Calculated properties

Within GGA-PBEsol, O at the Σ5 (210)[001] symmetric tilt grain boundary in bcc W (solute coverage 1.11 atoms/nm²) (remark: the same calculation in r2SCAN missed its lab check) is found to have a segregation energy from its most stable site in bulk W (negative if bound) (most stable site) of -3.22 eV.